Relaxed structures from a DFT study of a Si dangling bond (backed by three O) near the interface of SiO2 on Si(001) (model 2)

They can include metastable forms and reference structures, such as a clean host or a free molecule. Learned potentials proposed many of the starting structures, and made any amorphous part.

A reaction's end (H8NO84Si167, net moment 1 μB), relaxed in HSE06:
260
Lattice="12.1738 0 0 0 12.1738 0 0.0833 -0.0539 29.9199" pbc="T T T"
H 12.107 8.167 0.069
Si 9.051 6.939 0.221
Si 7.028 10.744 0.569
Si 4.107 5.254 0.673
O 7.84 7.923 0.685
Si 0.939 0.414 0.837
O 8.604 5.567 0.948
Si 10.06 3.011 1.144
O 3.894 6.804 1.073
Si 11.148 7.75 1.103
H 3.53 1.231 1.173
Si 4.917 1.76 1.248
Si 0.017 4.099 1.246
O 2.049 11.433 1.161
Si 10.917 11.648 1.289
O 2.993 9.105 1.894
Si 7.317 8.838 1.958
Si 6.156 0.055 2.232
Si 1.136 2.34 2.31
Si 8.736 4.599 2.261
Si 4.745 3.767 2.376
Si 3.549 7.657 2.42
Si 9.929 1.147 2.516
Si 12.05 6.074 2.478
Si 10.996 9.651 2.477
Si 2.519 10.566 2.462
Si 6.739 4.278 3.546
Si 5.59 8.009 3.516
Si 9.034 9.192 3.628
Si 4.358 11.5 3.62
Si 7.933 0.664 3.653
Si 2.963 3.011 3.68
Si 1.799 6.683 3.702
Si 10.276 5.469 3.836
Si 0.641 10.223 3.83
Si 11.658 1.818 3.891
Si 6.132 6.133 4.897
Si 3.683 1.169 4.971
Si 7.31 2.484 4.995
Si 2.394 4.844 5.045
Si 9.64 7.36 5.049
Si 4.944 9.721 5.019
Si 8.495 10.996 5.022
Si 0.056 12.106 5.13
Si 10.976 3.663 5.162
Si 1.228 8.433 5.167
Si 5.489 1.835 6.345
Si 4.293 5.485 6.299
Si 1.901 0.568 6.409
Si 9.114 3.04 6.422
Si 7.857 6.71 6.4
Si 11.505 7.894 6.426
Si 3.108 9.099 6.396
Si 6.708 10.364 6.403
Si 10.341 11.543 6.397
Si 0.622 4.279 6.479
Si 6.1 0.018 7.727
Si 9.743 1.199 7.747
Si 4.883 3.666 7.702
Si 3.684 7.277 7.732
Si 1.254 2.404 7.755
Si 8.502 4.88 7.754
Si 12.146 6.098 7.805
Si 7.281 8.535 7.759
Si 10.942 9.733 7.77
Si 2.489 10.925 7.761
Si 7.926 0.589 9.092
Si 11.588 1.786 9.096
Si 3.07 3.043 9.095
Si 6.688 4.256 9.108
Si 10.321 5.471 9.134
Si 1.837 6.724 9.1
Si 5.466 7.922 9.116
Si 9.111 9.124 9.108
Si 0.626 10.34 9.093
Si 4.297 11.577 9.102
Si 7.293 2.395 10.438
Si 10.948 3.61 10.434
Si 2.446 4.882 10.427
Si 3.672 1.209 10.465
Si 6.099 6.106 10.455
Si 9.728 7.322 10.47
Si 1.229 8.543 10.48
Si 4.874 9.763 10.467
Si 8.53 10.95 10.465
Si 12.196 12.141 10.48
Si 1.86 0.572 11.836
Si 5.49 1.796 11.834
Si 9.123 2.971 11.775
Si 0.605 4.264 11.751
Si 4.272 5.489 11.787
Si 7.911 6.736 11.826
Si 11.549 7.948 11.822
Si 3.046 9.194 11.834
Si 6.699 10.376 11.812
Si 10.368 11.507 11.836
Si 1.256 2.454 13.086
Si 4.913 3.663 13.134
Si 8.501 4.827 13.057
Si 12.127 6.081 13.094
Si 3.68 7.342 13.105
Si 9.718 1.145 13.159
Si 7.351 8.609 13.183
Si 6.035 12.134 13.228
Si 10.985 9.727 13.288
Si 2.426 10.951 13.305
Si 1.795 6.756 14.35
Si 11.609 1.8 14.385
Si 3.087 3.045 14.441
Si 10.275 5.432 14.417
Si 7.882 0.535 14.542
Si 6.745 4.266 14.493
Si 5.511 7.962 14.461
Si 9.137 9.173 14.659
Si 0.605 10.348 14.728
Si 4.257 11.51 14.699
Si 2.557 4.989 15.628
Si 10.98 3.598 15.71
Si 7.406 2.442 15.816
Si 6.357 6.211 15.762
Si 9.4 7.117 15.818
Si 12.168 0.159 15.948
Si 3.663 1.296 15.903
Si 1.143 8.355 15.959
Si 4.831 9.571 16.047
Si 8.496 11.005 16.085
O 7.871 6.654 16.381
Si 0.626 4.471 16.868
Si 4.229 6.042 16.968
Si 5.556 1.987 17.145
Si 9.369 2.615 17.128
Si 11.466 7.265 17.101
Si 10.124 0.289 17.161
Si 1.8 0.925 17.293
Si 3.204 8.219 17.256
Si 6.729 9.978 17.43
O 12.127 5.831 17.505
O 5.315 3.347 18.003
O 5.954 0.844 18.215
H 2.178 11.973 18.183
Si 1.465 3.015 18.45
O 9.173 3.401 18.581
Si 4.273 4.41 18.633
O 11.274 7.938 18.556
O 3.003 8.487 18.871
Si 6.009 11.585 18.942
O 2.896 3.619 18.967
O 10.044 10.161 19.044
Si 7.236 8.453 19.304
Si 10.568 11.668 19.297
O 6.271 7.153 19.543
O 8.789 7.953 19.509
Si 10.252 8.657 19.545
O 4.558 11.342 19.628
O 0.479 2.979 19.734
O 12.123 11.722 19.802
O 4.883 4.939 20.031
O 7.134 11.639 20.106
Si 8.919 3.207 20.175
O 7.923 1.961 20.37
O 9.689 0.089 20.509
Si 2.938 8.305 20.481
Si 5.375 6.344 20.646
O 2.363 0.013 20.815
Si 8.147 0.446 20.878
O 10.323 2.891 20.906
O 8.24 4.47 20.939
O 1.438 7.905 20.932
O 4.059 7.235 20.986
O 10.989 8.708 20.97
Si 3.68 11.245 20.974
Si 11.909 2.787 21.143
Si 0.776 12.13 21.146
O 3.248 9.712 21.19
O 0.21 1.355 21.714
Si 12.198 7.938 21.72
O 11.69 6.413 21.827
O 6.291 5.934 21.923
H 7.424 9.157 21.979
O 0.118 3.889 22.241
O 4.574 11.662 22.245
Si 7.349 4.747 22.278
O 0.602 11.029 22.287
N 7.851 0.285 22.523
H 7.504 8.827 22.646
O 6.636 3.364 22.743
H 7.566 11.547 22.842
Si 11.994 5.3 22.941
H 8.568 0.634 23.136
O 0.128 8.669 23.169
O 8.254 5.21 23.546
Si 12.218 10.24 23.561
O 1.127 5.786 23.732
Si 4.628 -0.017 23.776
O 4.979 1.546 23.756
O 10.705 10.758 23.836
O 10.804 5.278 24.014
Si 6.114 2.624 24.087
O 3.177 11.897 24.441
Si 9.408 4.787 24.605
O 5.735 11.377 24.646
O 9.527 3.174 24.746
O 0.976 10.52 24.859
O 8.212 10.591 24.852
O 7.291 1.916 24.96
O 5.427 3.756 25.001
O 3.2 5.249 25.041
O 5.58 6.362 24.965
O 6.307 8.869 25.005
Si 9.724 11.095 25.075
O 9.606 0.542 25.235
Si 1.617 5.412 25.208
Si 6.719 10.372 25.411
Si 8.815 1.941 25.501
Si 4.715 5.096 25.482
Si 2.39 10.985 25.503
O 0.95 3.986 25.636
Si 6.016 7.584 25.919
O 3.29 9.708 25.922
O 9.168 5.468 26.059
O 1.235 6.627 26.212
O 10.325 10.21 26.274
O 2.892 2.461 26.55
Si 1.364 2.916 26.786
O 7.342 7.223 26.762
O 0.437 1.563 26.854
O 2.139 11.773 26.887
O 4.823 7.893 26.96
O 6.651 10.53 27.032
O 8.833 2.245 27.076
O 4.737 5.127 27.098
H 3.605 2.625 27.172
Si 8.259 6.006 27.286
Si 3.708 8.989 27.318
O 12.006 8.507 27.53
Si 1.069 7.427 27.609
Si 11.135 9.885 27.619
Si 0.904 0.239 27.697
O 7.299 4.783 27.765
O 12.022 11.209 27.901
O 2.404 8.284 27.954
O 5.416 2.895 28.092
Si 5.762 4.485 28.147
O 1.155 3.692 28.169
O 5.474 0.275 28.312
O 4.403 10.032 28.358
Si 5.81 10.853 28.406
O 9.287 0.156 28.542
O 9.131 6.57 28.535
Si 8.881 1.72 28.584
O 0.895 6.273 28.747
O 10.007 9.794 28.8
Si 5.849 1.662 29.063
O 1.281 0.749 29.189
O 7.442 1.805 29.302
Si 1.297 4.79 29.321
O 9.861 2.647 29.462
O 5.471 5.113 29.596
Si 9.392 11.097 29.624
O 2.859 4.744 29.794
